monoclinic NaMnMoO₄F (C2/c)
functional: DFT-HSE06
mean altermagnetic splitting in HSE06: 0.078 eV

trigonal Li₃YMn₂Zr₂N₆ (P3m1)
functional: a test of r2SCAN's magnetic order (no splitting calculated)
remark: not an altermagnet
mean altermagnetic splitting in HSE06: 0.000 eV